Relaxed structures from a DFT study of a Ge vacancy near the interface of SiO2 on Si0.5Ge0.5(001) strained to Si

They can include metastable forms and reference structures, such as a clean host or a free molecule. Learned potentials proposed many of the starting structures, and made any amorphous part.

A periodic cell (Ge43H6O69Si89, charge +1, net moment 1 μB), relaxed in HSE06:
207
Lattice="10.8886 0 0 0 10.8886 0 0.5626 0.159 30.5215" pbc="T T T"
O 2.944 8.175 0.141
O 8.427 2.733 0.341
Si 4.498 4.153 0.608
Si 1.769 7.104 0.577
Si 4.034 9.315 0.619
Si 1.397 1.261 0.704
Si 7.355 1.561 0.781
Si 9.253 9.098 0.849
Si 9.512 3.816 0.946
Si 7.72 7.269 0.998
Si 2.888 5.411 1.841
Ge 5.711 8.179 1.932
Si 2.884 10.884 1.99
Ge 5.802 2.833 2.072
Ge 0.254 8.2 2.051
Si 8.346 10.839 2.146
Ge 0.174 2.624 2.23
Si 8.566 5.478 2.339
Ge 4.248 1.436 3.327
Si 1.665 4.071 3.33
Ge 4.25 6.774 3.301
Si 1.566 9.599 3.435
Si 6.941 9.531 3.462
Ge 9.653 1.284 3.606
Si 7.067 4.158 3.571
Ge 10.136 6.718 3.782
Si 2.857 8.142 4.711
Si 8.383 8.167 4.846
Si 2.89 2.782 4.853
Si 8.337 2.754 4.921
Ge 5.559 5.447 4.855
Ge 0.166 10.795 4.941
Ge 5.531 10.864 4.875
Ge 1.27 6.708 5.861
Ge 1.533 1.381 6.241
Ge 6.979 6.833 6.235
Si 4.123 9.476 6.21
Ge 6.93 1.377 6.262
Si 4.185 4.11 6.25
Si 9.644 4.098 6.286
Si 9.594 9.52 6.3
Si 2.676 5.407 7.484
Si 8.264 5.4 7.639
Ge 10.989 8.104 7.572
Ge 5.549 8.206 7.628
Si 2.823 10.835 7.619
Ge 11.018 2.748 7.661
Ge 5.55 2.77 7.668
Si 8.246 10.866 7.67
Ge 4.07 6.801 8.946
Ge 4.148 1.345 9.012
Si 1.504 4.084 9.037
Ge 9.613 6.76 9.028
Si 1.477 9.484 8.989
Ge 9.582 1.358 9.064
Si 6.938 4.089 9.064
Si 6.91 9.535 9.061
Si 2.848 2.742 10.424
Ge 5.493 5.415 10.404
Ge 10.995 5.379 10.449
Si 2.804 8.198 10.421
Si 8.259 8.16 10.392
Ge 10.979 10.81 10.429
Si 8.261 2.76 10.478
Ge 5.519 10.888 10.45
Ge 1.514 1.336 11.811
Si 4.171 4.064 11.848
Ge 1.502 6.778 11.835
Ge 6.925 6.8 11.82
Si 9.555 9.473 11.803
Si 4.122 9.559 11.831
Ge 6.877 1.4 11.877
Si 9.62 4.067 11.875
Ge 11.027 2.709 13.234
Si 2.873 5.409 13.237
Ge 10.919 8.116 13.199
Ge 5.537 8.238 13.177
Si 8.184 10.794 13.162
Si 8.275 5.412 13.252
Si 2.82 10.879 13.293
Ge 5.515 2.795 13.361
Ge 9.568 1.24 14.487
Si 1.423 9.443 14.544
Si 1.552 4.063 14.617
Ge 4.23 6.842 14.611
Si 6.869 9.529 14.65
Si 6.975 4.148 14.726
Ge 9.581 6.776 14.728
Ge 4.124 1.382 14.801
Si 8.333 2.655 15.934
Si 10.896 10.716 15.85
Ge 11.082 5.375 16.04
Si 2.772 8.166 15.95
Ge 5.783 5.713 16.11
Si 8.21 8.226 16.061
Si 2.977 2.991 16.189
Ge 5.573 10.875 16.158
O 1.032 0.872 16.578
Si 10.037 3.606 17.206
Si 4.192 4.591 17.333
Si 9.39 9.742 17.34
Si 7.276 1.165 17.394
Si 1.787 6.569 17.355
Si 3.946 9.588 17.358
Si 0.763 2.006 17.703
O 2.253 2.658 17.67
Ge 6.911 7.175 17.774
O 3.021 5.622 17.864
O 8.373 10.927 17.871
H 3.025 10.546 18.026
H 9.598 4.023 18.547
O 4.981 3.965 18.608
O 6.772 2.013 18.689
O 1.063 7.196 18.665
O 9.952 8.941 18.652
Si 5.312 8.552 18.902
O 11.19 1.249 19.048
Si 6.286 3.401 19.366
O 7.511 4.472 19.399
Si 10.607 7.664 19.416
O 9.57 6.408 19.454
Si 7.995 6.012 19.652
O 5.914 9.846 19.729
O 4.754 7.522 20.055
Si 10.921 1.25 20.636
O 5.819 3.107 20.866
O 11.038 8.15 20.892
O 9.335 1.185 21.001
O 0.671 2.607 21.198
O 7.744 6.3 21.24
Si 5.643 10.403 21.233
O 0.705 10.781 21.222
O 4.653 0.783 21.295
O 3.253 2.956 21.559
Si 4.715 2.334 21.749
Si 4.578 7.665 21.664
O 7.05 10.88 21.836
Si 10.942 9.441 21.86
O 1.596 4.961 21.95
O 3.06 7.251 22.021
Si 8.602 0.249 22.114
Si 1.778 3.342 22.103
O 4.941 9.197 22.062
O 9.367 9.714 22.129
O 5.55 6.687 22.494
Si 7.038 6.102 22.689
Si 2.345 6.07 22.856
O 6.989 4.549 23.157
O 0.808 9.156 23.248
O 5.243 2.507 23.27
O 8.751 0.954 23.551
O 1.508 2.817 23.604
O 3.482 5.24 23.654
O 7.763 6.942 23.871
O 1.369 6.708 23.964
Si 6.22 3.484 24.112
H 1.943 3.242 24.346
Si 0.695 8.09 24.449
O 10.053 7.782 24.772
Si 8.135 1.217 25.007
O 7.235 2.558 24.959
O 5.338 4.318 25.185
Si 3.946 5.119 25.182
Si 8.631 7.215 25.205
O 7.253 10.809 25.458
O 4.126 6.579 25.834
O 1.397 8.676 25.763
O 2.757 4.26 25.887
O 9.378 1.472 26.011
O 8.808 5.814 26.019
O 7.98 8.345 26.178
O 5.48 8.865 26.252
Si 6.941 9.557 26.439
H 2.872 10.63 26.403
O 0.832 2.659 26.74
Si 4.593 7.678 26.922
Si 2.183 9.451 26.937
Si 10.205 2.226 27.164
Si 2.101 3.554 27.178
O 9.427 3.614 27.521
Si 9.059 5.199 27.491
O 3.281 8.397 27.544
O 3.236 2.623 27.852
O 5.405 4.175 27.93
O 7.012 10.174 27.95
O 5.462 6.861 28.035
O 1.133 9.942 28.077
O 1.692 4.701 28.231
O 10.292 6.029 28.173
O 5.502 1.475 28.258
O 7.697 5.419 28.335
O 10.349 1.144 28.378
Si 4.687 2.842 28.515
Si 6.111 5.486 28.588
Si 6.271 0.257 29.003
Si 0.645 5.558 29.1
Si 11.072 10.759 29.09
O 1.482 6.766 29.783
O 10.029 9.718 29.791
O 5.206 10.254 29.846
O 7.346 0.955 29.987
O 4.539 3.141 30.108
H 8.16 6.907 30.14
O 10.91 4.616 30.242
O 5.846 5.411 30.197
H 2.519 2.392 30.289
O 1.028 0.406 30.361

A periodic cell (Ge43H6O69Si89), relaxed in HSE06:
207
Lattice="10.8886 0 0 0 10.8886 0 0.5626 0.159 30.5215" pbc="T T T"
O 2.91 8.176 0.103
O 8.367 2.652 0.237
Si 1.74 7.103 0.548
Si 4.449 4.155 0.635
Si 3.964 9.323 0.64
Si 1.363 1.213 0.749
Si 7.293 1.531 0.783
Si 9.436 3.761 0.82
Si 9.175 9.119 0.813
Si 7.564 7.337 0.867
Si 2.811 5.4 1.828
Ge 0.18 8.185 1.968
Ge 5.63 8.213 1.978
Ge 5.755 2.81 2.093
Si 8.397 5.467 2.06
Si 2.811 10.824 2.07
Ge 0.138 2.667 2.161
Si 8.313 10.852 2.171
Si 1.34 4.342 3.347
Ge 4.166 6.746 3.323
Ge 4.166 1.449 3.367
Ge 10.097 6.474 3.446
Si 7.076 4.178 3.525
Si 1.478 9.488 3.482
Si 6.952 9.503 3.492
Ge 9.658 1.338 3.595
Si 2.751 2.915 4.776
Ge 5.559 5.442 4.841
Si 2.682 7.966 4.804
Si 8.476 8.044 4.782
Si 8.516 2.955 4.926
Ge 0.146 10.811 4.94
Ge 5.539 10.894 4.883
Ge 1.539 1.416 6.219
Ge 7.038 1.467 6.225
Si 4.164 4.103 6.234
Ge 1.144 6.414 6.228
Ge 7.008 6.822 6.22
Si 4.08 9.432 6.187
Si 9.98 4.417 6.311
Si 9.616 9.465 6.272
Ge 5.579 2.778 7.633
Si 8.338 5.44 7.648
Ge 5.569 8.216 7.607
Si 2.838 10.851 7.598
Si 8.282 10.866 7.626
Ge 0.176 2.787 7.682
Si 2.797 5.373 7.654
Ge 11 8.121 7.653
Ge 4.184 1.35 8.996
Ge 9.616 1.368 9.04
Si 6.991 4.093 9.036
Ge 4.162 6.816 9.014
Si 1.512 9.51 9.01
Si 6.931 9.558 9.039
Si 1.568 4.042 9.124
Ge 9.609 6.805 9.104
Ge 5.582 5.42 10.427
Si 2.845 8.214 10.439
Si 8.258 8.202 10.429
Ge 11.016 10.839 10.433
Ge 5.546 10.896 10.443
Si 2.908 2.711 10.478
Si 8.291 2.758 10.466
Ge 11.027 5.386 10.463
Ge 1.552 1.328 11.847
Ge 1.535 6.787 11.844
Si 9.586 9.507 11.812
Si 4.156 9.574 11.846
Ge 6.905 1.408 11.875
Si 4.232 4.072 11.859
Si 9.649 4.068 11.877
Ge 6.965 6.814 11.86
Ge 11.059 2.72 13.243
Si 2.912 5.414 13.239
Ge 10.948 8.131 13.199
Ge 5.56 8.246 13.196
Si 8.214 10.814 13.175
Si 8.319 5.416 13.269
Si 2.853 10.874 13.322
Ge 5.558 2.801 13.375
Ge 9.599 1.255 14.502
Si 1.589 4.07 14.623
Ge 4.252 6.851 14.624
Si 1.449 9.443 14.561
Si 7.012 4.155 14.74
Ge 9.621 6.785 14.738
Si 6.902 9.539 14.658
Ge 4.16 1.392 14.813
Si 10.923 10.723 15.859
Si 8.366 2.665 15.955
Ge 11.122 5.385 16.05
Si 2.792 8.167 15.968
Ge 5.807 5.717 16.115
Si 8.243 8.232 16.068
Si 3.006 2.994 16.199
Ge 5.608 10.883 16.167
O 1.061 0.872 16.595
Si 10.074 3.617 17.219
Si 4.22 4.595 17.34
Si 9.42 9.746 17.348
Si 7.309 1.167 17.406
Si 1.819 6.57 17.373
Si 3.974 9.598 17.358
Si 0.792 2.011 17.713
O 2.284 2.66 17.686
Ge 6.933 7.181 17.775
O 3.053 5.623 17.887
O 8.403 10.928 17.89
H 3.059 10.553 18.041
O 5.011 3.964 18.615
H 9.647 4.035 18.564
O 6.806 2.012 18.706
O 1.092 7.19 18.688
O 9.986 8.945 18.663
Si 5.331 8.555 18.898
O 11.21 1.251 19.058
Si 6.316 3.402 19.372
O 7.538 4.475 19.41
Si 10.632 7.665 19.425
O 9.591 6.413 19.466
Si 8.012 6.022 19.651
O 5.928 9.848 19.734
O 4.758 7.531 20.052
Si 10.932 1.254 20.643
O 5.842 3.107 20.87
O 11.057 8.151 20.905
O 9.345 1.19 21.012
O 0.679 2.613 21.203
O 7.753 6.316 21.238
Si 5.649 10.407 21.233
O 0.712 10.786 21.237
O 4.66 0.788 21.298
O 3.266 2.967 21.54
Si 4.726 2.343 21.744
Si 4.58 7.671 21.659
O 7.055 10.887 21.837
O 1.605 4.969 21.941
Si 10.947 9.443 21.868
O 3.061 7.264 22.019
Si 8.607 0.248 22.116
Si 1.794 3.35 22.097
O 4.946 9.201 22.063
O 9.368 9.712 22.119
O 5.549 6.685 22.482
Si 7.041 6.112 22.683
Si 2.347 6.079 22.853
O 7.005 4.556 23.145
O 5.241 2.524 23.267
O 0.797 9.162 23.265
O 8.749 0.937 23.56
O 1.537 2.823 23.597
O 3.488 5.253 23.645
O 7.751 6.962 23.863
O 1.36 6.709 23.955
Si 6.23 3.496 24.104
H 1.986 3.233 24.34
Si 0.684 8.085 24.458
O 10.042 7.772 24.776
O 7.236 2.559 24.945
Si 8.119 1.207 25.012
O 5.36 4.345 25.171
Si 3.946 5.109 25.175
Si 8.61 7.224 25.207
O 7.217 10.812 25.46
O 2.777 4.195 25.838
O 1.386 8.664 25.773
O 4.081 6.56 25.852
O 9.36 1.453 26.015
O 8.762 5.818 26.011
O 7.965 8.361 26.171
O 5.455 8.835 26.224
Si 6.901 9.554 26.438
H 2.845 10.626 26.411
O 0.813 2.657 26.704
Si 4.568 7.664 26.929
Si 2.16 9.448 26.953
Si 2.084 3.548 27.145
Si 10.193 2.228 27.153
O 9.408 3.616 27.483
Si 9.022 5.196 27.483
O 3.265 8.398 27.55
O 3.192 2.627 27.869
O 5.356 4.174 27.928
O 6.933 10.158 27.948
O 5.444 6.852 28.035
O 1.669 4.753 28.12
O 1.102 9.938 28.079
O 10.247 6.04 28.156
O 5.46 1.473 28.258
O 7.66 5.386 28.328
O 10.353 1.162 28.371
Si 4.648 2.84 28.531
Si 6.077 5.471 28.603
Si 6.197 0.238 29.014
Si 0.618 5.541 29.052
Si 11.041 10.764 29.095
O 1.444 6.733 29.763
O 9.954 9.748 29.753
O 5.115 10.258 29.848
O 7.279 0.892 30.008
H 7.906 7.19 29.956
O 4.518 3.139 30.117
O 10.895 4.504 30.115
O 5.816 5.397 30.207
H 2.615 2.233 30.315
O 0.988 0.377 30.377

A periodic cell (Ge43H6O69Si89, charge -1, net moment 1 μB), relaxed in HSE06:
207
Lattice="10.8886 0 0 0 10.8886 0 0.5626 0.159 30.5215" pbc="T T T"
O 2.905 8.173 0.105
O 8.359 2.637 0.241
Si 1.74 7.099 0.569
Si 3.963 9.318 0.648
Si 4.437 4.154 0.651
Si 1.354 1.227 0.763
Si 7.286 1.516 0.798
Si 9.424 3.746 0.837
Si 9.191 9.097 0.84
Si 7.582 7.318 0.889
Si 2.801 5.399 1.851
Ge 0.19 8.159 2.01
Ge 5.639 8.201 1.975
Ge 5.742 2.802 2.096
Si 8.406 5.447 2.091
Si 2.808 10.833 2.066
Ge 0.122 2.663 2.185
Si 8.312 10.833 2.177
Ge 4.17 6.761 3.332
Ge 4.151 1.454 3.384
Si 1.294 4.368 3.372
Si 7.063 4.15 3.536
Ge 10.135 6.41 3.487
Si 1.501 9.492 3.492
Si 6.954 9.486 3.506
Ge 9.635 1.323 3.608
Si 2.726 2.93 4.789
Ge 5.553 5.436 4.839
Si 2.743 8.02 4.832
Si 8.486 8.021 4.8
Ge 0.144 10.804 4.939
Ge 5.531 10.886 4.888
Si 8.447 2.887 4.954
Ge 1.205 6.468 6.105
Ge 1.521 1.418 6.227
Ge 7.003 1.429 6.227
Si 4.151 4.116 6.242
Si 9.893 4.35 6.211
Ge 7.003 6.805 6.229
Si 4.1 9.454 6.191
Si 9.629 9.451 6.284
Ge 5.567 2.775 7.629
Ge 11.02 2.802 7.649
Si 2.788 5.434 7.623
Si 8.331 5.389 7.623
Ge 0.169 8.107 7.62
Ge 5.571 8.214 7.61
Si 2.831 10.855 7.6
Si 8.28 10.855 7.627
Ge 4.173 1.356 8.995
Ge 9.621 1.366 9.034
Si 6.977 4.093 9.037
Ge 4.167 6.809 9.02
Ge 9.622 6.789 9.044
Si 1.501 9.514 9.012
Si 6.937 9.547 9.04
Si 1.554 4.063 9.069
Si 2.885 2.73 10.45
Ge 5.579 5.419 10.435
Ge 11.021 5.385 10.438
Si 2.846 8.219 10.432
Si 8.276 8.179 10.402
Ge 11.011 10.84 10.436
Ge 5.542 10.894 10.434
Si 8.285 2.752 10.457
Ge 1.547 1.339 11.836
Ge 1.53 6.783 11.827
Si 9.585 9.494 11.802
Si 4.154 9.575 11.841
Ge 6.903 1.402 11.868
Si 4.216 4.072 11.851
Si 9.647 4.068 11.862
Ge 6.978 6.81 11.851
Ge 11.055 2.724 13.236
Si 2.901 5.414 13.233
Ge 10.948 8.125 13.192
Ge 5.566 8.245 13.184
Si 8.212 10.805 13.166
Si 8.322 5.412 13.264
Si 2.85 10.881 13.312
Ge 5.547 2.797 13.363
Ge 9.598 1.251 14.491
Si 1.58 4.072 14.622
Ge 4.25 6.852 14.611
Si 1.446 9.445 14.551
Si 7.008 4.149 14.727
Ge 9.622 6.781 14.734
Si 6.898 9.536 14.654
Ge 4.155 1.392 14.81
Si 8.36 2.659 15.945
Si 10.919 10.718 15.852
Si 2.789 8.166 15.961
Ge 11.117 5.383 16.054
Ge 5.802 5.712 16.103
Si 8.239 8.226 16.063
Si 2.999 2.994 16.195
Ge 5.604 10.882 16.163
O 1.056 0.857 16.61
Si 10.065 3.611 17.213
Si 4.216 4.595 17.332
Si 9.414 9.742 17.34
Si 7.306 1.164 17.399
Si 1.816 6.569 17.37
Si 3.972 9.593 17.355
Si 0.785 2.01 17.71
O 2.276 2.659 17.685
Ge 6.928 7.174 17.769
O 3.054 5.627 17.89
O 8.401 10.926 17.891
H 3.062 10.544 18.051
O 5.006 3.963 18.61
H 9.637 4.018 18.564
O 6.803 2.008 18.706
O 1.092 7.189 18.69
O 9.981 8.944 18.661
Si 5.328 8.547 18.892
O 11.211 1.262 19.067
Si 6.31 3.398 19.365
O 7.533 4.471 19.418
Si 10.627 7.663 19.418
O 9.586 6.411 19.469
Si 8.005 6.02 19.648
O 5.928 9.838 19.737
O 4.754 7.527 20.053
Si 10.923 1.253 20.647
O 5.831 3.102 20.864
O 11.05 8.147 20.903
O 9.335 1.187 21.012
O 0.665 2.607 21.227
O 7.75 6.31 21.241
Si 5.642 10.401 21.229
O 0.701 10.783 21.241
O 4.651 0.782 21.293
O 3.256 2.958 21.542
Si 4.719 2.336 21.738
Si 4.577 7.667 21.659
O 7.044 10.887 21.841
O 1.601 4.964 21.948
Si 10.936 9.437 21.865
O 3.059 7.258 22.023
Si 8.598 0.244 22.116
Si 1.789 3.345 22.107
O 4.939 9.198 22.065
O 9.356 9.705 22.115
O 5.546 6.684 22.486
Si 7.037 6.106 22.684
Si 2.345 6.075 22.858
O 6.993 4.55 23.147
O 5.234 2.515 23.262
O 0.783 9.156 23.264
O 8.746 0.929 23.56
O 1.541 2.824 23.61
O 3.482 5.247 23.651
O 7.748 6.95 23.869
O 1.357 6.708 23.957
Si 6.22 3.487 24.103
H 1.981 3.243 24.355
Si 0.678 8.082 24.461
O 10.038 7.762 24.78
O 7.229 2.549 24.939
Si 8.116 1.199 25.013
O 5.346 4.327 25.172
Si 3.937 5.101 25.183
Si 8.606 7.214 25.216
O 7.215 10.803 25.456
O 2.76 4.197 25.845
O 1.382 8.667 25.769
O 4.083 6.554 25.851
O 9.358 1.451 26.011
O 8.758 5.81 26.019
O 7.96 8.356 26.172
O 5.451 8.83 26.225
Si 6.896 9.55 26.444
H 2.846 10.618 26.416
O 0.805 2.651 26.717
Si 4.566 7.658 26.934
Si 2.156 9.443 26.959
Si 10.185 2.217 27.164
Si 2.077 3.543 27.16
O 9.397 3.606 27.485
Si 9.019 5.188 27.495
O 3.258 8.387 27.546
O 3.194 2.619 27.863
O 5.352 4.17 27.928
O 6.929 10.159 27.946
O 5.445 6.847 28.033
O 1.665 4.744 28.137
O 1.095 9.933 28.077
O 10.249 6.029 28.156
O 5.458 1.471 28.262
O 7.654 5.38 28.331
O 10.338 1.14 28.368
Si 4.645 2.838 28.54
Si 6.072 5.465 28.613
Si 6.191 0.233 29.024
Si 0.611 5.532 29.074
Si 11.04 10.753 29.108
O 1.438 6.724 29.778
O 9.971 9.727 29.771
O 5.107 10.246 29.839
O 7.276 0.883 30.011
H 7.943 7.16 29.977
O 4.505 3.144 30.118
O 10.874 4.491 30.118
O 5.803 5.395 30.21
H 2.582 2.272 30.334
O 0.998 0.39 30.365

A periodic cell (Ge43H6O69Si89, charge -2), relaxed in HSE06:
207
Lattice="10.8886 0 0 0 10.8886 0 0.5626 0.159 30.5215" pbc="T T T"
O 2.908 8.175 0.11
O 8.36 2.629 0.248
Si 1.748 7.097 0.596
Si 4.443 4.158 0.663
Si 3.971 9.316 0.656
Si 1.36 1.244 0.771
Si 7.292 1.506 0.813
Si 9.421 3.739 0.861
Si 7.623 7.298 0.93
Si 9.229 9.076 0.883
Si 2.808 5.398 1.869
Ge 5.66 8.193 1.97
Ge 5.741 2.798 2.099
Si 8.441 5.432 2.149
Ge 0.206 8.108 2.079
Si 2.813 10.843 2.061
Ge 0.119 2.656 2.204
Si 8.324 10.82 2.187
Ge 4.182 6.781 3.337
Ge 4.146 1.46 3.394
Si 1.278 4.38 3.392
Si 7.058 4.129 3.55
Si 1.529 9.501 3.5
Si 6.963 9.476 3.517
Ge 9.621 1.319 3.623
Ge 10.199 6.313 3.602
Si 2.717 2.941 4.798
Ge 5.555 5.44 4.836
Si 8.494 8.011 4.822
Si 2.816 8.086 4.854
Ge 0.148 10.802 4.936
Ge 5.533 10.891 4.886
Si 8.393 2.839 4.983
Ge 1.261 6.537 5.976
Si 9.836 4.35 6.072
Ge 1.506 1.431 6.23
Ge 6.976 1.404 6.235
Si 4.143 4.136 6.244
Ge 6.999 6.803 6.24
Si 4.129 9.494 6.202
Si 9.637 9.454 6.292
Ge 5.559 2.785 7.624
Ge 10.973 2.853 7.587
Si 8.332 5.345 7.584
Si 2.774 5.495 7.577
Ge 0.217 8.103 7.583
Ge 5.575 8.223 7.617
Si 2.824 10.872 7.602
Si 8.284 10.858 7.633
Ge 4.164 1.372 8.993
Ge 9.631 1.392 9.013
Si 1.539 4.093 9.01
Si 6.97 4.104 9.032
Ge 4.163 6.814 9.015
Ge 9.631 6.78 8.983
Si 1.492 9.523 9.007
Si 6.945 9.549 9.043
Si 2.864 2.76 10.418
Si 8.281 2.758 10.443
Ge 5.575 5.428 10.431
Ge 11.016 5.394 10.409
Si 2.845 8.231 10.423
Si 8.296 8.167 10.374
Ge 5.54 10.903 10.423
Ge 11.007 10.857 10.425
Ge 1.545 1.358 11.82
Si 4.202 4.083 11.836
Si 9.647 4.078 11.844
Ge 1.524 6.789 11.809
Ge 6.987 6.815 11.836
Si 9.585 9.497 11.784
Si 4.153 9.586 11.833
Ge 6.903 1.408 11.858
Ge 11.052 2.736 13.223
Si 2.892 5.422 13.223
Ge 10.947 8.132 13.179
Ge 5.571 8.253 13.167
Si 8.211 10.806 13.154
Ge 5.538 2.802 13.345
Si 8.326 5.418 13.253
Si 2.848 10.897 13.298
Ge 9.599 1.256 14.477
Si 1.446 9.454 14.537
Si 1.574 4.081 14.615
Ge 4.249 6.861 14.595
Si 6.895 9.541 14.645
Si 7.005 4.152 14.708
Ge 9.623 6.788 14.724
Ge 4.151 1.402 14.802
Si 10.916 10.722 15.841
Si 8.354 2.661 15.93
Si 2.788 8.173 15.95
Ge 11.114 5.391 16.051
Ge 5.8 5.714 16.088
Si 8.235 8.229 16.054
Si 2.994 3.003 16.186
Ge 5.601 10.888 16.155
O 1.051 0.852 16.617
Si 10.057 3.615 17.201
Si 4.213 4.603 17.321
Si 3.972 9.595 17.349
Si 9.409 9.746 17.327
Si 7.305 1.168 17.388
Si 1.816 6.575 17.36
Si 0.779 2.017 17.701
O 2.269 2.667 17.68
Ge 6.925 7.173 17.759
O 3.056 5.637 17.888
O 8.401 10.932 17.888
H 3.067 10.541 18.059
O 5.004 3.971 18.604
H 9.63 4.012 18.556
O 6.802 2.012 18.7
O 1.092 7.195 18.686
O 9.978 8.95 18.654
Si 5.329 8.544 18.883
O 11.209 1.279 19.069
Si 6.307 3.402 19.354
O 7.53 4.473 19.42
Si 10.625 7.668 19.407
O 9.584 6.415 19.468
Si 8.002 6.025 19.642
O 5.932 9.833 19.736
O 4.757 7.529 20.055
Si 10.92 1.26 20.644
O 5.825 3.104 20.856
O 11.047 8.151 20.895
O 9.332 1.192 21.013
O 0.66 2.608 21.241
O 7.752 6.307 21.241
Si 5.643 10.4 21.224
O 0.696 10.787 21.236
O 4.65 0.78 21.285
O 3.252 2.953 21.545
Si 4.719 2.334 21.731
Si 4.582 7.668 21.657
O 7.041 10.891 21.841
O 1.605 4.963 21.948
Si 10.932 9.439 21.856
O 3.064 7.258 22.026
Si 8.596 0.247 22.114
Si 1.789 3.345 22.114
O 4.94 9.2 22.066
O 9.352 9.708 22.109
O 5.551 6.688 22.489
Si 7.041 6.105 22.684
Si 2.346 6.075 22.859
O 6.989 4.549 23.15
O 5.237 2.509 23.254
O 0.78 9.159 23.255
O 8.747 0.929 23.56
O 1.544 2.83 23.619
O 3.478 5.247 23.658
O 1.349 6.71 23.948
O 7.758 6.943 23.87
Si 6.216 3.481 24.103
H 1.973 3.258 24.366
Si 0.679 8.088 24.456
O 10.039 7.775 24.782
O 7.227 2.544 24.936
Si 8.12 1.198 25.016
O 5.335 4.314 25.17
Si 3.931 5.098 25.192
Si 8.612 7.211 25.221
O 7.222 10.798 25.455
O 4.092 6.553 25.85
O 1.401 8.672 25.753
O 2.747 4.207 25.854
O 9.363 1.456 26.007
O 8.777 5.809 26.02
O 7.959 8.351 26.173
O 5.453 8.83 26.226
Si 6.899 9.549 26.45
H 2.856 10.617 26.427
O 0.809 2.644 26.734
Si 4.572 7.656 26.938
Si 2.159 9.441 26.96
Si 10.186 2.209 27.176
Si 2.08 3.541 27.177
O 9.398 3.6 27.486
Si 9.032 5.186 27.502
O 3.259 8.38 27.543
O 3.211 2.618 27.852
O 5.366 4.17 27.924
O 6.936 10.162 27.946
O 5.453 6.845 28.03
O 1.081 9.921 28.059
O 1.672 4.734 28.163
O 10.268 6.023 28.153
O 5.47 1.471 28.265
O 7.663 5.387 28.324
O 10.324 1.117 28.365
Si 4.657 2.84 28.544
Si 6.081 5.464 28.62
Si 6.197 0.232 29.034
Si 0.616 5.529 29.099
Si 11.049 10.743 29.118
O 1.442 6.722 29.796
O 10.007 9.712 29.805
O 5.108 10.238 29.832
O 7.284 0.877 30.016
H 8.014 7.117 30.017
O 4.51 3.155 30.114
O 10.856 4.49 30.126
O 5.813 5.395 30.21
O 1.044 0.41 30.326
H 2.573 2.326 30.365
